Simulation summary

N_O point defect close to the interface of amorphous Al2O3 on amorphous InGa3Zn2O8, site with 2 Al and 1 Ga neighbors in amorphous Al2O3, 1.8 Å away from interface 1 by HSE06 (remark: one site in one model; this method missed its lab check) => a_iso (14N, atom with the most spin, q = 0) 27.1 MHz